[r2SCAN meta-GGA] RhSbP (P2_1/c), 121Sb Mössbauer spectrum: isomer shift at Sb nuclei (InSb standard) = -0.28 mm/s, e²qQ for Sb = 4.31 mm/s, V_zz at the Sb nucleus = 9.83 ×10²¹ V/m², asymmetry parameter of the electric field gradient at Sb = 0.97
[r2SCAN meta-GGA] HfNiSb (F-43m), 121Sb Mössbauer spectrum: isomer shift at Sb nuclei (InSb standard) = 3.01 mm/s, e²qQ for Sb = 0.00 mm/s
[r2SCAN meta-GGA] CeMgSbN (P4/nmm), 121Sb Mössbauer spectrum: isomer shift at Sb nuclei (InSb standard) = 0.56 mm/s, e²qQ for Sb = -3.13 mm/s, V_zz at the Sb nucleus = 7.15 ×10²¹ V/m², asymmetry parameter of the electric field gradient at Sb = 0.00
[r2SCAN+rVV10] RbCdSbI6 (P312), 121Sb Mössbauer spectrum: isomer shift at Sb nuclei (InSb standard) = -8.61 mm/s, e²qQ for Sb = 0.13 mm/s, V_zz at the Sb nucleus = -0.31 ×10²¹ V/m², asymmetry parameter of the electric field gradient at Sb = 0.00
[r2SCAN meta-GGA] EuMnSbF (P4/nmm), 121Sb Mössbauer spectrum: isomer shift at Sb nuclei (InSb standard) = 1.48 mm/s, e²qQ for Sb = 1.51 mm/s, V_zz at the Sb nucleus = -3.44 ×10²¹ V/m², asymmetry parameter of the electric field gradient at Sb = 0.28
[r2SCAN+rVV10] CuSbAs2 (I-42d), 121Sb Mössbauer spectrum: isomer shift at Sb nuclei (InSb standard) = -0.88 mm/s, e²qQ for Sb = 0.24 mm/s, V_zz at the Sb nucleus = -0.55 ×10²¹ V/m², asymmetry parameter of the electric field gradient at Sb = 0.00
[r2SCAN+rVV10] SrCaMgSbAs (Cmc2_1), 121Sb Mössbauer spectrum: isomer shift at Sb nuclei (InSb standard) = 1.58 mm/s, e²qQ for Sb = 3.58 mm/s, V_zz at the Sb nucleus = -8.17 ×10²¹ V/m², asymmetry parameter of the electric field gradient at Sb = 0.83
[r2SCAN+rVV10] Rb2USb2S6 (C2/m), 121Sb Mössbauer spectrum: isomer shift at Sb nuclei (InSb standard) = -8.72 mm/s, e²qQ for Sb = 1.24 mm/s, V_zz at the Sb nucleus = -2.84 ×10²¹ V/m², asymmetry parameter of the electric field gradient at Sb = 0.46
[r2SCAN meta-GGA] Sc4CuC2Sb (P-6m2), 121Sb Mössbauer spectrum: isomer shift at Sb nuclei (InSb standard) = -0.83 mm/s, e²qQ for Sb = 15.80 mm/s, V_zz at the Sb nucleus = -36.0 ×10²¹ V/m², asymmetry parameter of the electric field gradient at Sb = 0.00
[r2SCAN meta-GGA] CaSbO2Cl (Cmcm), 121Sb Mössbauer spectrum: isomer shift at Sb nuclei (InSb standard) = -3.40 mm/s, e²qQ for Sb = 13.23 mm/s, V_zz at the Sb nucleus = -30.2 ×10²¹ V/m², asymmetry parameter of the electric field gradient at Sb = 0.17
[r2SCAN+rVV10] Y6BiSb2Te3 (C2/m), 121Sb Mössbauer spectrum: isomer shift at Sb nuclei (InSb standard) = 1.72 mm/s, e²qQ for Sb = -0.63 mm/s, V_zz at the Sb nucleus = 1.44 ×10²¹ V/m², asymmetry parameter of the electric field gradient at Sb = 0.00
[r2SCAN+rVV10] SnSb (I4mm), 121Sb Mössbauer spectrum: isomer shift at Sb nuclei (InSb standard) = -1.15 mm/s, e²qQ for Sb = 3.86 mm/s, V_zz at the Sb nucleus = -8.81 ×10²¹ V/m², asymmetry parameter of the electric field gradient at Sb = 0.00
[r2SCAN+rVV10] Bi2CuSbSe5 (Cmc2_1), 121Sb Mössbauer spectrum: isomer shift at Sb nuclei (InSb standard) = -6.21 mm/s, e²qQ for Sb = 4.09 mm/s, V_zz at the Sb nucleus = -9.32 ×10²¹ V/m², asymmetry parameter of the electric field gradient at Sb = 0.10
[r2SCAN+rVV10] Y3SbSe2 (Immm), 121Sb Mössbauer spectrum: isomer shift at Sb nuclei (InSb standard) = 1.75 mm/s, e²qQ for Sb = -0.63 mm/s, V_zz at the Sb nucleus = 1.43 ×10²¹ V/m², asymmetry parameter of the electric field gradient at Sb = 0.02
[r2SCAN+rVV10] CaScSb (P4/nmm), 121Sb Mössbauer spectrum: isomer shift at Sb nuclei (InSb standard) = 1.86 mm/s, e²qQ for Sb = -1.86 mm/s, V_zz at the Sb nucleus = 4.24 ×10²¹ V/m², asymmetry parameter of the electric field gradient at Sb = 0.28
[r2SCAN meta-GGA] Ba2LaSbO6 (Fm-3m), 121Sb Mössbauer spectrum: isomer shift at Sb nuclei (InSb standard) = 8.13 mm/s, e²qQ for Sb = 0.00 mm/s